Computed values

We ran BLYP on HfTi2N in Cmmm and found that its energy of formation is -1.10 eV per atom.

We ran SCAN+rVV10 on RuFeP2 (ruthenium iron phosphide) in P21/m (remark: doubtful: it includes the strain energy of another functional's geometry) and found that its energy of formation is -0.55 eV per atom.

We ran DFT-HSE06 on the Co-Ni-Pd compound Co2NiPd in P21/m (remark: doubtful: it includes the strain energy of another functional's geometry) and found that its energy of formation is -0.11 eV per atom.

When V5AuC2 (vanadium gold carbide) in Immm is calculated with DFT-HSE06, the energy of formation is -0.45 eV per atom.

We ran optB88-vdW on KTaSe2 (potassium tantalum selenide) in P63/mmc and found that its energy of formation is -0.98 eV per atom.

We ran DFT (LDA) on Cu4Sn2Te5S in Cm (remark: doubtful: it includes the strain energy of another functional's geometry) and found that its energy of formation is 0.03 eV per atom.

When AgSbTe in Pnma is calculated with DFT-PBEsol, the energy of formation is 0.02 eV per atom.

When the Mn-Co-Zn compound Mn2Co3Zn in P-3m1 is calculated with PET-OMat-S (machine-learned potential), the energy of formation is -0.04 eV per atom.

We ran DFT-r2SCAN on Fe2CoGe in P4/mmm (remark: doubtful) and found that its energy of formation is -0.06 eV per atom.

We ran DFT-HSE06 on Co6NiTa2Sn2 in P3m1 and found that its energy of formation is 0.39 eV per atom.

We ran DFT-r2SCAN on MoWO5 (molybdenum tungsten oxide) in Amm2 and found that its energy of formation is -2.17 eV per atom.

When LuGa2Al4P7 (lutetium gallium aluminum phosphide) in Imm2 is calculated with DFT-PBEsol, the energy of formation is -0.54 eV per atom.